compound  symmetry  case  functional  remark  conductance in the ballistic limit (Fermi energy shifted by -0.2 eV) [G₀]  conductance in the ballistic limit (Fermi energy shifted by -0.1 eV) [G₀]  conductance in the ballistic limit (Fermi energy shifted by +0.1 eV) [G₀]  conductance in the ballistic limit (Fermi energy shifted by +0.2 eV) [G₀]
Ru  P63/mmc  free-standing 0.62 nm diameter [2-1-10] nanowire, 6 atoms per repeat, 300 K, current along the wire  PBEsol on rescaled r2SCAN geometries  not checked against measurements; functionals differ widely on its moments  6.88  5.56  4.64  4.40